GGA-PBEsol predicts that Ti4FePd3 (P4/mmm) has a V/N of 14.4 Å³ per atom.
r2SCAN+rVV10 predicts that a neutral Va_{Cu} center (next to 8 Ag and 4 Cu) in monoclinic Ag5Cu3 (Cm, #8) (32-atom cell, Cu-rich) has a ΔE_f of 0.86 eV.
GGA-PBEsol predicts that the (11-20) surface of HgZn4S2Te3 (R3m) (4.1 Å film) has an E_vac − E_VBM of 5.59 eV.
r²SCAN predicts that a neutral W-on-Nb antisite in NbWS4 (P1) (36-atom cell, from the pure elements) (remark: doubtful: it includes the strain energy of another functional's geometry) has a ΔE_f of 0.80 eV.
r²SCAN predicts that the (0001) facet of rhombohedral MnPt2Sn4 (R-3m, #166) (9.1 Å film) has a total magnetic moment per atom of 0.54 Bohr magnetons per atom.
rev-vdW-DF2 gives an Au_{Ta} center in cubic Laves phase TaCr2 (1 in 8) a DOS near E_F (about ±0.4 eV) of 0.978 states/eV per atom.
GGA-PBEsol gives the (0001) facet of rhombohedral Ta4Nb3 (R-3m, #166) (6.6 Å film) a work function Φ of 3.86 eV.
DFT-LDA gives a neutral Va_{Si} center (next to 4 Hf, 1 Nb and 4 Si) in monoclinic HfTiNbSi6 (Cm, #8) (36-atom cell, from the pure elements) (remark: doubtful: it includes the strain energy of another functional's geometry) a ΔE_f of 2.49 eV.
optB88-vdW gives a Sb_{Sn} center (next to 4 Hf, 4 Nb and 1 Zr) in tetragonal ordered Hf0.5Zr0.5NbSn (I4mm, #107) (1 in 10) a DOS near E_F (about ±0.4 eV) of 0.560 states/eV per atom.
r²SCAN predicts that the (311) facet of cubic Pt (Fm-3m, #225) (5.9 Å film) has a ⟨d_NN⟩ of 2.542 angstrom, an extent of the slab's atomic coordinates along the surface normal of 3.898 angstrom and a shortest interatomic distance of 2.502 angstrom.
B3LYP predicts that monoclinic YbLuO2Cl2 (P2/m, #10) (remark: doubtful: it includes the strain energy of another functional's geometry) has an energy relative to the composition-weighted average of YbOCl and LuOCl in their R-3m forms of -0.089 meV atom⁻¹.
In experiments on GeS (phase not stated), the band gap is 1.65 eV (direct). HSE gives orthorhombic GeS (Amm2, #38) a calculated E_gap of 0.00 eV.
r²SCAN gives a Mn_{Co} center (next to 11 Co and 1 Cr) in tetragonal CrCo8 (I4/mmm, #139) (1 in 24) (remark: doubtful: the cells may be in different spin or electronic states, so their differences needn't come from the stated change) an a-axis lattice constant of 7.535 angstrom, a c-axis lattice parameter of 3.534 angstrom, a mean dopant–neighbour distance over the 12 closest atoms of 2.528 angstrom and a relative change in volume per atom of -0.161 %.
sX-LDA predicts that the (110) facet of monoclinic Ni2P2O7 (C2/m, #12) (14.9 Å film) (remark: not the ground state) has an electron affinity of 3.01 eV.
HSE gives a neutral B interstitial in Ba2Mg4In3Ga (P-4m2) (30-atom cell, from the pure elements) (remark: doubtful: it includes the strain energy of another functional's geometry) a ΔE_f of 1.56 eV.
HSE gives the (10-10) facet of hexagonal CaPt2In (P6_3/mmc, #194) (3.9 Å film) a work function Φ of 3.45 eV.
HISS predicts that the (010) facet of orthorhombic MgCN2 (Pnma, #62) (6.5 Å film) has a calculated E_gap of 5.63 eV.
r2SCAN+rVV10 gives orthorhombic ScInTe3 (Cmc2_1, #36) a CBM effective mass of 0.48 m0.
optB86b-vdW gives a sheet of Pb3CdSSe3 (Imm2) (2 layers) (remark: doubtful) an E_vac − E_VBM of 4.69 eV.
DFT-LDA predicts that a Rh_{Hf} center in tetragonal HfO2 (P4_2/nmc, #137) (1 in 8) (remark: doubtful: it includes the strain energy of another functional's geometry) has an energy of substitution of 10.24 eV.
HSE predicts that monoclinic V3WRh8 (C2/m, #12) (remark: doubtful: it includes the strain energy of another functional's geometry) has a heat of formation of -0.35 eV atom⁻¹.
DFT-LDA predicts that MoVSe4 (Pm) (remark: doubtful: it includes the strain energy of another functional's geometry) has a heat of formation of -0.71 eV atom⁻¹.
HSE predicts that Ag substituting for Cu in SrCu2Si2 (I4/mmm) (1 in 10) has a DOS near E_F (about ±0.4 eV) of 0.272 states/eV per atom.
rev-vdW-DF2 predicts that a neutral B_{i} center in tetragonal Mg2Au9Zn (P4/mmm, #123) (24-atom cell) has a DOS near E_F (about ±0.4 eV) of 0.287 states/eV per atom.
r²SCAN gives a Ca_{Mg} center (site 1 of 3) in orthorhombic Mg5Zn2O7 (Immm, #71) (10% Ca) a calculated largest eigenvalue gap in the neighborhood of the Fermi level of 3.604 eV and a calculated HOMO-LUMO gap of 3.604 eV.
r²SCAN predicts that the (101) facet of tetragonal CaNi2Cu4 (I4/mmm, #139) (3.8 Å film) (remark: doubtful) has a DOS near E_F (about ±0.2 eV) of 0.672 states/eV per atom.
HSEsol gives the (010) surface of V2Ti2O7 (P-1) (10.0 Å film) a total magnetic moment per atom of 0.36 Bohr magnetons per atom.
GGA-PBEsol predicts that the (100) surface of V5GaAl2 (I4/mmm) (3.7 Å film) has a work function Φ of 4.43 eV.
r²SCAN predicts that the (11-20) surface of Ti3Cu4Al2 (P-3m1) (4.2 Å film) has a DOS near E_F (about ±0.2 eV) of 0.610 states/eV per atom, a spin polarization near the Fermi level of -2.57 % and a maximum spin magnetic moment on a single atom of 0.962 Bohr magnetons.
HSE predicts that Sn2Si5 (C2/m) has a calculated largest eigenvalue gap in the neighborhood of the Fermi level of 0.666 eV and a calculated HOMO-LUMO gap of 0.666 eV.
GGA-PBEsol predicts that Hf2ZrTi5N8 (R3m) has a DOS near E_F (about ±0.4 eV) of 0.378 states/eV per atom.
r²SCAN gives monoclinic SnGe3Si3C (Pm, #6) a mass per unit volume of 4.466 g/cc, a ⟨d_NN⟩ of 2.238 angstrom, an a-axis lattice constant of 6.665 angstrom, a cell parameter along the b axis of 3.837 angstrom, a c-axis lattice parameter of 12.78 angstrom and an angle β between the conventional lattice vectors a and c of 99.88 deg.